Calculated properties

Formula; Symmetry; System; Functional; Refractive index at 589 nm with excitons; experimental value
rhombohedral BiInO3; No. 148; -; HSE06+BSE; 2.632; -
tetragonal AlN; No. 136; -; HSE06+BSE; 2.164; AlN (P63mc): refractive index = 2.15 (at 413.3 nm)
rhombohedral Cl3H4NPb; No. 146; shear strain of +1.12% between the [1-100] and [0001] directions; HSE06+BSE; 2.264; -
monoclinic AlCdN3Si; No. 4; under biaxial strain of -1.5% in the (100) plane; HSE06+BSE; 2.275; -
rhombohedral CdGaInO6Si; No. 146; -; HSE06+BSE; 2.033; -
spinel ZnGa2O4; Fd-3m; -; HSE06+BSE; 1.996; refractive index = 1.948 (spinel, single crystal, at 600 nm, ellipsometry)
orthorhombic Al2InN3; No. 36; -; G0W0+BSE; 2.353; -
tetragonal BrClNa2; No. 123; (1,1) superlattice; HSE06+BSE; 1.854; -